In experiments on WO3 (hexagonal, P6/mmm), the optical gap is 3.17 eV (nanostructure, hydrothermal nanosheet film grown with 20% ethanol, UV-Vis Tauc plot).
Task: estimate the r2SCAN result for hexagonal WO3 (P6/mmm).
Answer: computed largest spacing between adjacent energy levels near the Fermi level 0.969 eV and computed energy gap between occupied and unoccupied states 0.969 eV

Experimentally, CaCl2 (Pnnm) has a band gap of 10.5 eV (single crystal, XPS and quantum yield).
Q: What does PBEsol give for orthorhombic CaCl$_{2}$ (Pnnm)?
A: The computed largest spacing between adjacent energy levels near the Fermi level is 5.378 eV and the computed energy gap between occupied and unoccupied states is 5.378 eV.

Q: What does PBE give for the (010) La$_{4}$OS$_{5}$ surface (Cm) (4.3 Å thick layer)?
A: The E$_{surf}$ is 0.53 J m-2.

Task: estimate the PBEsol result for Pd6Pt2GeSi7 (Pm).
Answer: Pt–neighbour distance averaged over the 10 closest atoms 2.665 Å and Pd–neighbour distance averaged over the 10 closest atoms 2.662 Å